DFT results

## clean W(110), surface W atom (bonded to 10 W, and to O and C of the adsorbate; 0.2 Å above the adsorbate-free surface's top heavy atom) beside intact adsorbed CO2, adsorbed at an areal density of 0.88/nm²
PBEsol ΔSCF on r2SCAN+rVV10 geometries results
remark: its lab check passed, but had no case like this; at best metastable, as a reacted form is lower
W 4f7/2 XPS peak position on a Fermi-referenced binding-energy scale calibrated with one measured line: 31.58 eV
E_B(W 4f7/2) − E_B(substrate W 4f7/2): 0.19 eV

## amorphous Al2O3 between W(110) electrodes with 6.2 more O per nm², W atom (bonded to 14 W at 2.71 to 3.20 Å; 4.4 Å into the electrode from the electrode's outer plane) in a stack
r2SCAN ΔSCF results
remark: atoms' shifts narrowly missed their lab check; one small model of the interface; the stack has a lower, rebuilt form
Fermi-level-referenced W 4f7/2 binding energy (calibrated with one measured line): 31.12 eV
relative W 4f binding energy (mean line inside the electrode set to zero): 0.00 eV

## gaseous tungsten hexafluoride (WF6), W atom (bonded to 6 F), isolated-molecule calculation
PBEsol ΔSCF on r2SCAN+rVV10 geometries results
remark: its lab check passed, but lacked some of these elements; its calibration, in a metal, may not carry over; functionals disagree widely; less sure for a transition metal in a compound
E_B(W 4f7/2) (E_vac = 0, calibrated to one experimental line): 45.18 eV

## amorphous Al2O3 on amorphous InGa3Zn2O8, added W atom (bonded to 5 O at 1.81 to 1.97 Å; 2.3 Å into the amorphous InGa3Zn2O8 from the interface) at W on Ga's site with added H (charge +3; spin moment 1 μB; 2.7 Å into the amorphous InGa3Zn2O8 from the interface) in a stack
HSE06 ΔSCF results
remark: atoms' shifts narrowly missed their lab check; one small model of the interface; the mean of any spin-split line; includes a wider rearrangement of the stack; a lower structure may be missing
W 4f7/2 binding energy relative to the valence band maximum of amorphous InGa3Zn2O8, calibrated to one measured peak: 32.84 eV

## W(110)–amorphous HfO2–W(110) junction with O added at an areal density of 6.2 nm⁻², W atom (bonded to 14 W at 2.73 to 3.21 Å; 4.5 Å into the electrode from the electrode's outer plane) in a stack
r2SCAN ΔSCF results
remark: atoms' shifts narrowly missed their lab check; one small model of the interface; the stack has a lower, rebuilt form
Fermi-level-referenced W 4f7/2 binding energy (calibrated with one measured line): 31.07 eV
relative W 4f binding energy (mean line inside the electrode set to zero): -0.01 eV

## α-cristobalite SiO2(101) surface with 4.9 single silanol groups per nm², W atom (in F4HW; bonded to H and 4 F, and to 2 O of the surface) of the adsorbed product of the step O-WF5* + Si2H6 → O-WHF4* + SiH2(SiH3)F (earlier: WF6 binds at O-H and loses F as HF), adsorbed at an areal density of 0.61/nm²
r2SCAN ΔSCF on r2SCAN+rVV10 geometries results
remark: its lab check passed, but had no case like this; its calibration, in a metal, may not carry over; the product may have lower forms; less sure, as electrons probably drifted into a level that the hole pulls down; functionals disagree widely; less sure for a transition metal in a compound
W 4f7/2 BE (vs. E_vac of the adsorbate-free surface, one-point calibration to experiment): 42.69 eV

## clean Ir(111), W atom (in C4O4W; bonded to 4 C, and to 3 Ir of the surface) of reacted W(CO)6 (split into C4O4W (on Ir) and 2 × CO (on Ir)), adsorbed at an areal density of 0.98/nm²
r2SCAN ΔSCF on r2SCAN+rVV10 geometries results
remark: its lab check passed, but had no case like this; its calibration, in a metal, may not carry over; other products may be lower; less sure for a transition metal in a compound
W 4f7/2 XPS peak position on a Fermi-referenced binding-energy scale calibrated with one measured line: 30.99 eV

## RuAl(110) (clean surface), W atom (in Cl3OW; bonded to O and 3 Cl, and to 2 Ru and Al of the surface) of reacted WOCl4 (split into Cl3OW (on Al and Ru) and Cl (on Al and Ru)), adsorbed at an areal density of 1.00/nm²
r2SCAN ΔSCF on r2SCAN+rVV10 geometries results
remark: its lab check passed, but had no case like this; its calibration, in a metal, may not carry over; other products may be lower; less sure for a transition metal in a compound
W 4f7/2 XPS peak position on a Fermi-referenced binding-energy scale calibrated with one measured line: 32.95 eV